Crystal  Symmetry  Functional  Lattice constant a [Å]  Lattice constant b [Å]  Lattice constant c [Å]  Β of the conventional cell [°]
PtCu3Sn4  P2/m, no. 10  GGA-PBE  5.219  4.218  7.191  90.12